Compound	System	Theory	Remark	Result
amorphous Ga-Zn mixed oxide with a molar Ga-to-Zn ratio of 1:5	Zn atom (bonded to 4 O; 2.95 Å from the defect) at interstitial H (charge +1; as a hydroxyl; nearest metals Zn at 2.5 Å, Zn at 2.5 Å, Zn at 2.6 Å, Zn at 2.8 Å and Zn at 2.9 Å)	DFT (r2SCAN)	not checked against measurements; a learned potential made the glass; includes a lasting rearrangement of the glass; without the cell's charged background, about 0.2 eV higher per unit of positive charge; with the core hole its sign may differ	initial-state Zn 1s binding-energy shift (relative to its element's mean in the defect-free film) 0.05 eV; initial-state Zn 1s binding-energy shift (relative to the same atom without the defect) 0.01 eV
amorphous HfO$_{2}$ with a surface fluorine density of 6.7 nm⁻²	C atom (bonded to O and 2 C; one of 2 alike) of intact adsorbed acetylacetone (enol), coverage 0.84 per nm²	HSE06 ΔSCF on r2SCAN+rVV10 geometries	not checked against measurements; one small patch, and a learned potential made the glass; the surface is metastable, as it has a lower form; less sure, as electrons probably drifted into a level that the hole pulls down	core-level C 1s binding-energy shift (relative to C bonded to O and 2 C in gaseous Hacac, C-O 1.25 Å, C-C 1.43 to 1.50 Å) 0.77 eV